Simulation summary

When cubic BaAg in Pm-3m, No. 221 is calculated with r2SCAN, the E_f is -0.23 eV/atom.
We ran r2SCAN+U on rhombohedral CaFe₂Ti₂(PO₄)₆ in R3, No. 146 and found that its E_f is -2.52 eV/atom.